First-principles data

1. 3C-silicon carbide, K interstitial (K_i), minimum-energy geometry along the jump path: r²SCAN (remark: not checked against measurements) lowest principal value of the elastic dipole (positive if it expands the crystal) (charge +1, Fermi level at the valence band top) 11.2 eV, middle principal value of the elastic dipole (positive if it expands the crystal) (charge +1, Fermi level at the valence band top) 11.2 eV, highest principal value of the elastic dipole (positive if it expands the crystal) (charge +1, Fermi level at the valence band top) 63.1 eV
2. α-alumina, Sc substituting for Al (Sc_Al), lowest-energy structure taken separately for each charge: HSEsol (remark: not checked against measurements) lowest principal value of the elastic dipole (positive if it expands the crystal) (charge 0) 10.4 eV, middle principal value of the elastic dipole (positive if it expands the crystal) (charge 0) 13.6 eV, highest principal value of the elastic dipole (positive if it expands the crystal) (charge 0) 13.6 eV